First-principles data

Formula; Symmetry; System; Functional; Remark; Result; experimental value
BaSr3Sb2O; I4mm, tetragonal; -; r²SCAN+rVV10 and r²SCAN; -; hole polaron mass 0.44 m_e; -
Ca2IrO4; Pbca; -; r²SCAN shifted to the HSE06 gap; -; refractive index at 589 nm 1.21; -
Sc2IrAuGa4; Amm2, orthorhombic; 193Ir Mössbauer resonance; r2SCAN; -; "quadrupole splitting (Ir) 1.87 mm/s; field gradient Vzz (Ir) 12.1 ×10²¹ V/m²; field gradient's asymmetry (Ir) 0.06"; -
La5Ir3Ga2; I213; 193Ir Mössbauer spectrum; r2SCAN; -; "quadrupole splitting (Ir) 6.72 mm/s; field gradient Vzz (Ir) 40.8 ×10²¹ V/m²; field gradient's asymmetry (Ir) 0.64"; -
Ag2B2SeS3; C2, monoclinic; -; r2SCAN; -; "rms displacement along one axis at 0 K (Ag) 0.051 Å; rms displacement along one axis at 0 K (B) 0.060 Å; rms displacement along one axis at 0 K (Se) 0.042 Å; rms displacement along one axis at 0 K (S) 0.048 Å"; -
6H-RbZnF3; -; -; r2SCAN; -; hole Frohlich coupling 15.0; -
La2FeCuN; P4/mmm, tetragonal; -; r²SCAN + spin-orbit coupling; -; orbital moments (spins along a, Fe) 0.036 μB; -
AgPtF6; C2/m, monoclinic; -; r²SCAN shifted to the HSE06 gap; -; refractive index at 589 nm 0.90; -
Sc3AuO; I4/mcm, tetragonal; 197Au Mössbauer resonance; r2SCAN; -; "quadrupole splitting (Au) -0.15 mm/s; field gradient Vzz (Au) -1.38 ×10²¹ V/m²; field gradient's asymmetry (Au) 0.00"; -
La5Co2Ni; I4/mcm, tetragonal; -; r2SCAN; -; "Neel temperature 455 K; magnon bandwidth 754 meV; fastest magnon speed 79 km/s"; -
Pt2MnSi; Cmcm, orthorhombic; -; r²SCAN + spin-orbit coupling; -; "orbital moments (spins along c, Mn) 0.020 μB; orbital moments (spins along a, Pt) 0.011 μB; orbital moments (spins along a, Mn) 0.036 μB; orbital moments (spins along a, Si) -0.007 μB"; -
Cs2HgI2F2; I4/mmm, tetragonal; -; r²SCAN+rVV10; -; "quadrupole coupling size (Hg) 252 MHz; highest NQR line (Hg) 126 MHz"; -
Ir3Se8; R-3; -; r2SCAN; -; "least unscreened plasma energy over polarisations 1.12 eV; lowest plasmon 22.09 eV; width of hyperbolic range 0.20 eV"; -
ordered Mg0.5Hg0.5O; R-3m, rhombohedral; point defect Hg_i; r²SCAN with HSE06 band edges; -; "transition level below conduction band (+2/+1) 1.09 eV; transition level below conduction band (0/-1) 0.35 eV"; -
MnAl2; P4/mmm; -; r²SCAN + spin-orbit coupling; -; "magnetic anisotropy constant -0.13 MJ/m³; magnetic anisotropy energy -0.040 meV per magnetic atom"; -
BaPdAsO6; P312, trigonal; -; HSE06; -; calculated band gap 0.28 eV; -
AuBe; P213; -; r2SCAN; -; "field gradient Vzz (Au) -4.78 ×10²¹ V/m²; field gradient's asymmetry (Au) 0.00; quadrupole coupling size (Au) 63.2 MHz; highest NQR line (Au) 31.6 MHz"; -
La2Ti2O7; P21, monoclinic; point defect Zr_La, at (0.28, 0.1, 0.61) on Wyckoff site 2a, growth optimized to form this defect; r²SCAN with HSE06 band edges; -; formation energy with Fermi level in mid gap -0.75 eV; -
Cs4RbAu2H; C2/m; -; r2SCAN; -; "quadrupole coupling size (Au) 67.2 MHz; highest NQR line (Au) 33.7 MHz"; -
chalcopyrite CuGaS2; -; single point on the r2SCAN geometry; G0W0@r²SCAN; -; calculated least direct gap 2.16 eV; band gap 2.44 eV (chalcopyrite)
CrP2S6; R3, rhombohedral; -; r²SCAN + spin-orbit coupling; -; "orbital moments (spins along c, Cr) -0.019 μB; orbital moments (spins along [1 0.57 0], Cr) -0.019 μB"; -
BiAuS2; Cm; 197Au Mössbauer spectrum; r²SCAN+rVV10; -; "quadrupole splitting (Au) -4.87 mm/s; field gradient Vzz (Au) -45.0 ×10²¹ V/m²; field gradient's asymmetry (Au) 0.37"; -
Ba2AuHfTe5; Cmc21, orthorhombic; 197Au Mössbauer resonance; r²SCAN+rVV10; -; "quadrupole splitting (Au) 3.15 mm/s; field gradient Vzz (Au) 28.2 ×10²¹ V/m²; field gradient's asymmetry (Au) 0.57"; -
Sc2(SeO3)2(SeO4); P21/c, monoclinic; 300 K; r2SCAN; -; "median free path (heat carriers) 5.5 nm; median lifetime (heat carriers) 2.3 ps"; -
AuSeO4; P-1, triclinic; 300 K; r²SCAN+rVV10; -; "lattice thermal conductivity within one 100 nm grain (a) 2.3 W/(m K); lattice thermal conductivity within one 100 nm grain (b) 0.82 W/(m K); lattice thermal conductivity within one 100 nm grain (c) 1.7 W/(m K)"; -
Hf2Pd2AlBi; I-42d; -; GW (G0W0@r²SCAN); -; calculated band gap 0.51 eV; -
Zr2IrSi2; Immm, orthorhombic; -; r2SCAN; -; "field gradient Vzz (Ir) 10.0 ×10²¹ V/m²; field gradient's asymmetry (Ir) 0.09"; -
SrAg2O4; I41/a, tetragonal; -; r2SCAN; -; electron polaron mass 3.9 m_e; -
4H hexagonal perovskite BaRhO3; -; -; HSE06; -; calculated band gap 0.82 eV; -
BaPdTe; I41md; -; r²SCAN + spin-orbit coupling; The undoped crystal's own electrons and holes change the coefficient by 10 μV/K or more up to 10¹⁸ per cm³ at 600 K and up to 10¹⁹ at 900 K, and the second set's often at heavier doping and lower temperature too. Those values hang on the gap, and on giving electrons and holes the same relaxation time. r2SCAN usually makes a gap too narrow. HSE06 gives these bands a gap of 1.08 eV; undoped Seebeck coefficient (a, 300 K) -630 μV/K; -
melt-quenched amorphous Hf33.33O66.67 (at.%); -; point defect Pd_Hf, mean across sites; HSE06; "this method missed its lab check; a learned potential made the glass"; "vertical level above valence band (charge -1 to 0) 0.34 eV; vertical level below conduction band (charge -1 to 0) 5.27 eV"; -
TiMnRh4Zn2; P4/mmm, tetragonal; -; r²SCAN + spin-orbit coupling; -; "magnetic anisotropy constant 0.85 MJ/m³; magnetic anisotropy energy 0.58 meV per magnetic atom"; -